{"compound": "tetragonal germanium dioxide", "system": "Os incorporated on the Ge sublattice (Os_Ge), charge +1, spin 3/2, about D2h symmetry, nucleus: Os with 6 O at 1.93 to 1.94 Å, part of the defect and with the most spin", "method": "r2SCAN on HSE06 geometries", "remark": "transition-metal guests' couplings missed their lab check; the ground state is unsure; the orbital term is left out, and may be large; the isotropic part lacks core polarization; in a test radical the isotropic part was over 25% off the all-electron value", "b(¹⁸⁹Os) (with A∥ = a + 2b) [MHz]": 2.33}
{"compound": "4H-silicon carbide", "system": "Os incorporated on the Si sublattice (Os_Si), 4H polytype, charge +2, spin 1, on the quasi-cubic site of Si, about C3v symmetry, nucleus: Os with 4 C at 1.94 Å, part of the defect and with the most spin", "method": "HSE06", "remark": "transition-metal guests' couplings missed their lab check; the orbital term is left out, and may be large; the isotropic part lacks core polarization; in a test radical the isotropic part was over 25% off the all-electron value", "b(¹⁸⁹Os) (with A∥ = a + 2b) [MHz]": 4.51}
{"compound": "monoclinic zirconia", "space_group": "P2₁/c", "system": "Os incorporated on the Zr sublattice (Os_Zr), charge +1, spin 3/2, about C1 symmetry, nucleus: Os with 6 O at 1.90 to 2.04 Å, part of the defect and with the most spin", "method": "r2SCAN on HSE06 geometries", "remark": "transition-metal guests' couplings missed their lab check; the orbital term is left out, and may be large; the isotropic part lacks core polarization; in a test radical the isotropic part was over 25% off the all-electron value", "b(¹⁸⁹Os) (with A∥ = a + 2b) [MHz]": 4.56}